Simulation summary

compound	symmetry	case	functional	remark	result
amorphous Ga-Zn mixed oxide with a molar Ga-to-Zn ratio of 1:5	-	O atom (bonded to 1 Ga and 3 Zn; 3.04 Å from the defect) at an O vacancy (charge 0; the missing O was bonded to 1 Ga and 3 Zn; nearest metals Ga at 1.4 Å, Zn at 1.7 Å, Zn at 2.0 Å, Zn at 2.3 Å and Zn at 3.4 Å)	DFT (r2SCAN)	not checked against measurements; a learned potential made the glass; with the core hole its sign may differ	initial-state O 1s binding-energy shift (relative to its element's mean in the defect-free film) -0.14 eV; initial-state O 1s binding-energy shift (relative to the same atom without the defect) -0.02 eV
amorphous InGaZnO4 with a low mass density of 4.75 g cm⁻³	-	O atom (bonded to 1 Ga and 3 Zn; to 1 Ga and 2 Zn without the defect; 3.57 Å from the defect) at an O vacancy with one H 4.1 Å away (charge +1; as H on metal; the missing O was bonded to 2 Ga and 1 Zn; the metals nearest to the vacant site are Zn at 2.0 Å, Ga at 2.5 Å, Ga at 3.3 Å, In at 3.6 Å and In at 3.7 Å)	DFT (r2SCAN)	such values missed their lab check; a learned potential made the glass; includes a lasting rearrangement of the glass; the sign means little, as η is near 1	quadrupole coupling C_Q of ¹⁷O 3.73 MHz; field-gradient asymmetry η 0.98
orthorhombic zirconium disilicide (ZrSi2)	Cmcm	cobalt interstitial defect (Co_i)	DFT (r2SCAN)	-	Bader charge of Co -1.28 e; magnetic moment of Co 0 μB; relaxation volume 7.6 Å³; shortest Co-Si distance 2.20 Å
GaMe3 adsorbed on α-cristobalite SiO2(101) with 4.9 Si-H per nm²	-	not dissociated, surface concentration 0.61E14 cm-2	ωB97M-V//r2SCAN+rVV10	not checked against measurements	adsorption energy (negative if bound) -0.51 eV
Hf(NMe2)4 adsorbed on fluorinated wurtzite ZnO(0001), with 5.6 bridging F per nm²	-	not dissociated, surface concentration 0.92E14 cm-2	r2SCAN+rVV10	the gap nearly closes, so it's sensitive to the cell and method; the slab has an unscreened polarization field; a bond of the surface opens	deformation energy of the surface 1.77 eV; deformation energy of the adsorbate 1.86 eV; interaction energy of the deformed adsorbate and surface -7.58 eV; nonlocal dispersion term of the adsorption energy -1.02 eV
cubic aluminum antimonide (AlSb)	F-43m	bromine-on-antimony substitution (BrSb)	DD-RSH-CAM	spin-orbit coupling matters here, and is left out	transition level above valence band (+2/0) 0.91 eV; transition level below conduction band (+2/0) 0.88 eV
Pt on Si's site near the interface of pseudomorphic Si0.75Ge0.25 on Si(001)	-	Si0.75Ge0.25 side of interface 1, depth 2.1 Å, 4 Si first neighbours	hybrid DFT (HSE06)	one site in one model; this method missed its lab check	isotropic Pt-195 hyperfine coupling of the atom with the most spin (charge state -1) -285.5 MHz
Si–N bond scission in SiF3-N(CH3)SiH3, a molecular model of SiCN, via acidic hydrolysis with H3O⁺ in water	-	with 3 extra explicit water molecules and 1 M etchant, via an associative route	PBE0-D3(BJ)/SMD//B3LYP-D4	this method missed its lab check; in ωB97M-V/SMD it lies below a neighboring minimum, so is no barrier from that side	Gibbs energy of the third transition state relative to the separated reactants (H transfer, 25 °C) 14.1 kJ/mol
reaction NiCp(NO)(g) + 5 H2O(g) → Ni(s) + 5 CO(g) + 15/2 H2(g) + NO(g)	-	-	CCSD(T) with measured sublimation enthalpies	-	reaction enthalpy at 298 K 6.20 eV
Cl-precovered Ir(111) (7.8 Cl per nm²) with adsorbed Si2H6	-	A = 1.03 nm²	rev-vdW-DF2	the layer rearranges into a higher form than its reference, and a lower one may exist; a pose with a barely broken bond is lower; an adsorbed state may be short-lived; it may split as it lands; the search may have missed a lower arrangement of the layer	net Bader charge on the adsorbate 0.40 e; work function change on adsorption -0.21 eV; highest harmonic wavenumber of the adsorbate 2193 cm-1
Mo	Im-3m	ordered alloy with Ti on 1 of 16 Mo sites, neutral Mo15Ti cell of symmetry Pm-3m, in tension along [100], other stresses relaxed	DFT (r2SCAN)	-	transverse strain (perpendicular to the load and to [010], at 15% tensile strain) -4.0 %; transverse strain (perpendicular to the load and to [010], at 17.5% tensile strain) -4.9 %
the aqueous reaction S(O)2(OH)(OOH) + SiH(SiH3)2(OSiH3) → H2SO4 + Si(OH)(SiH3)2(OSiH3)	-	undissociated molecules at 1 mol/L in pure water, no explicit solvent	LC-ωPBE-D3(BJ)/SMD//B3LYP-D4	checked against only a few measurements	Gibbs energy of reaction at 25 °C -456.7 kJ/mol
H2 adsorbed on Si-terminated IrSi(011) (axes b < a < c) with 12.7 H per nm² adsorbed beforehand	-	A = 1.57 nm²	rev-vdW-DF2	-	net Bader charge on the adsorbate -0.01 e; work function change on adsorption -0.01 eV; highest harmonic wavenumber of the adsorbate 4261 cm-1
S_Sc in ScSi(010) (Sc-terminated, top-plane site)	-	c < a < b setting, S moves off the lattice site on relaxation	BEEF-vdW on rescaled rev-vdW-DF2 geometries	the same calculation in rev-vdW-DF2 missed its lab check on pure metals; metastable, as the impurity lies over 1 eV lower away from the site	substitution energy (S taken from gaseous H2S minus H2, Sc returned to solid Sc) 1.16 eV; segregation energy (from the like site 4.8 Å deep, negative if this site is favored) -1.25 eV
non-crystalline Ga2O3	-	O atom (bonded to 3 Ga; 3.85 Å from the defect) at interstitial H (charge +1; as a hydroxyl; nearest metals Ga at 2.4 Å, Ga at 2.4 Å, Ga at 2.6 Å, Ga at 2.7 Å and Ga at 3.4 Å)	DFT (r2SCAN)	not checked against measurements; a learned potential made the glass; without the cell's charged background, about 0.2 eV higher per unit of positive charge; with the core hole its sign may differ	initial-state O 1s binding-energy shift (relative to its element's mean in the defect-free film) 0.38 eV; initial-state O 1s binding-energy shift (relative to the same atom without the defect) 0.01 eV
HCl adsorbed on Al/Rh-terminated RhAl(110) precovered with 8.9 O per nm²	-	1.01 nm² cell	rev-vdW-DF2	the surface itself rearranges; an adsorbed state may be short-lived; only a state on top of the layer, and a chemisorbed one may have been missed; may include a further rebuilding of the surface	Cl-H bond length within the adsorbate 1.33 Å
inward diffusion of O at the Si-terminated C49-TiSi2(021) surface	-	axes a < c < b, 1.2 O atoms/nm², from its most stable site on the surface to that up to 2.37 Å deep	RPBE + harmonic transition-state theory on rescaled rev-vdW-DF2 geometries and vibrations	not checked against measurements; the real surface would probably be partly covered by its own adatoms; the saddle leads to a state with a displaced host atom	log10 of the rate constant in s⁻¹ (200 °C) -15.7; log10 of the rate constant in s⁻¹ (300 °C) -10.7; log10 of the rate constant in s⁻¹ (400 °C) -7.2
the reaction Pt(acac)2(g) → Pt(s) + 3 C2H2(g) + 4 CO(g) + 4 H2(g)	-	acac: acetylacetonate	RPBE//rev-vdW-DF2	this method missed its lab check, putting depositions too far uphill	electronic reaction energy 10.72 eV; reaction free energy with each gas at 1 bar (200 °C) 2.24 eV; reaction free energy with each gas at 1 bar (300 °C) 0.77 eV; reaction free energy with each gas at 1 bar (400 °C) -0.71 eV
alpha-aluminum oxide	R-3c	zinc-on-aluminum substitution complexed with a carbon-on-oxygen substitution (ZnAl–CO), charge 0, spin 1/2, about C1 symmetry, nucleus: Al with 6 O at 1.83 to 1.98 Å, 2.89 Å from the atom with the most spin	PBEsol on HSE06 geometries	this charge is never the stable one	net spin on the atom (in its Voronoi cell) 0.007 electrons
gas-phase protolysis ScCp2Cl + HCl → ScCpCl2 + CpH	-	-	PW6B95-D3(BJ)//ωB97X-D3(BJ)	the same calculation in ωB97M-V missed its lab check on activation energies; the saddle lies below the separated products	activation enthalpy at 298 K (from separated reactants, singlet path) 3.0 kJ/mol
α-stannous oxide	-	hydrogen interstitial defect complexed with a fluorine-on-oxygen substitution (H_i–F_O), charge 0, atom: Sn with 1 H at 1.93 Å and 3 O at 2.23 to 2.26 Å, 1.9 Å from the defect	r2SCAN ΔSCF	such values missed their lab check, which had only other elements	core-level Sn 3d binding-energy shift (relative to the perfect crystal) -0.29 eV; initial-state part of the Sn 3d shift (relative to the perfect crystal) -0.05 eV; final-state (screening) part of the Sn 3d shift (relative to the perfect crystal) -0.24 eV
polar orthorhombic (Pca21) Hf0.5Zr0.5O2 with uncompensated vacancies on 3.12% of the O sites	-	(111) film at 0% biaxial strain, one quasi-random Hf16Zr16O62 cell, uniform polarization reversal with oxygen crossing the cation planes, through Pbcm	DFT (PBEsol)	not checked against measurements	switching barrier 136.6 meV per formula unit; energy of the reversed state relative to the start, with the dopants left in place 1.5 meV per formula unit; spontaneous polarization (half the charge switched along c) 65.0 μC/cm²
Co2 cluster adsorbed on clean alpha-MoO3(010)	-	most stable configuration found, no reaction with the surface	rev-vdW-DF2	the same calculation in r2SCAN+rVV10 missed its lab check; may include a change of the surface itself; an atom lies within the surface; a cluster changed between flat and heaped in this method; the flat form isn't level	energy per atom relative to the bulk metal 1.14 eV; binding energy per atom against free atoms (positive if bound) 4.03 eV
AlClF2(ads) → AlF2(ads) + Cl(ads) on Al-terminated NiAl(100)	-	-	harmonic transition-state theory on rev-vdW-DF2	this method missed its lab check on barriers	log10 of the forward rate constant in s⁻¹ (200 °C) 10.2; log10 of the forward rate constant in s⁻¹ (300 °C) 10.7; log10 of the forward rate constant in s⁻¹ (400 °C) 11.1; log10 of the backward rate constant in s⁻¹ (300 °C, per site at unit coverages) 10.3; log10 of the reaction probability per collision from the gas (300 °C) 0.0